DFT results

clean monoclinic HfO2(-111) surface, one impact of a neutral 50 eV Ne atom, perpendicular impact on a slab at 0 K, lateral offsets of 0.80 Å from O lying 1.2 Å below the uppermost host atom and 1.59 Å from Hf lying 1.2 Å below it, depth negative above that atom; r2SCAN molecular dynamics (remark: one trajectory, not a mean); depth of the projectile at t = 0.6 fs: -2.42 angstrom; depth of the projectile at t = 3.6 fs: -1.77 angstrom; depth of the projectile at t = 6.5 fs: -1.12 angstrom; depth of the projectile at t = 9.5 fs: -0.47 angstrom; depth of the projectile at t = 12.7 fs: 0.17 angstrom; depth of the projectile at t = 14.1 fs: 0.42 angstrom
H-terminated Si(100)-(2×1) (one H per dimer atom), one impact of a neutral 5 eV H atom, normal incidence, aim point 0.1 Å from the highest-lying Si, line–atom distances 0.58 Å (H, 1.4 Å above top) and 0.10 Å (Si, at top), 0 K slab, depth = distance below the highest host atom, negative when above; r2SCAN molecular dynamics (remark: one trajectory, not a mean); depth of the projectile at t = 11.9 fs: -1.03 angstrom; depth of the projectile at t = 14.9 fs: -1.25 angstrom; depth of the projectile at t = 22 fs: -1.86 angstrom; depth of the projectile at t = 29.4 fs: -2.47 angstrom; depth of the projectile at t = 36.9 fs: -3.11 angstrom; depth of the projectile at t = 44.8 fs: -3.76 angstrom